At the DFT-r2SCAN level, Ba₂CaTa₂O₈ [R3̄m] (remark: doubtful: the cell and its end members may not have kept one structure) shows a formation energy referenced to the R3̄m phases of Ba₃Ta₂O₈ and Ca₃Ta₂O₈ of 52.07 meV atom⁻¹.
At the rVV10 level, NbSn3S8 [P-3m1] shows a near-Fermi-level density of states (DOS, window half-width ≈ 0.4 eV) of 0.321 states/eV per atom, a shear modulus (VRH average) of 18.29 GPa, an aggregate Young's modulus Y (VRH) of 47.15 GPa, a single-crystal elastic constant C11 of 110.1 GPa, a single-crystal elastic constant C12 of 39.35 GPa and a single-crystal elastic constant C13 of 16.29 GPa.
According to DFT-HSE06, MoZn₃ [Pmm2] has a near-Fermi-level density of states (DOS, window half-width ≈ 0.2 eV) of 0.252 states/eV per atom and a mean Fermi velocity ⟨v_F⟩ of 4.757 10⁵ m/s.
At the DFT-PBEsol level, Ca₂AlGaO₅ [Cm] shows an average volume per atom of 11.7 A^3/atom.
According to DFT-r2SCAN, KLi₆PO₆ [R3̄m] has an average κ_L at 300 K of 10.49 W/m-K, a lattice thermal conductivity perpendicular to the c axis at 300 K of 10.46 W/m-K, a phonon thermal conductivity along the c-axis at 300 K of 10.54 W/m-K and an average lattice thermal conductivity of the isotopically pure crystal at 300 K of 10.66 W/m-K.
According to DFT-HSE06, TaV₄W [F4̄3m] has an E_f of -0.19 eV atom⁻¹.
At the DFT-r2SCAN level, CsI₂ [C2/m] shows an average volume per atom of 55.7 A^3/atom.
According to MACE-MPA-0 (machine-learned potential), LaCu2BiO2Se2 [P4mm] (+0.5% biaxial strain in the (100) plane) has an energy relative to the unstrained structure of 0.346 meV atom⁻¹ and a ⟨σ_∥⟩ (tension positive) of 0.609 GPa.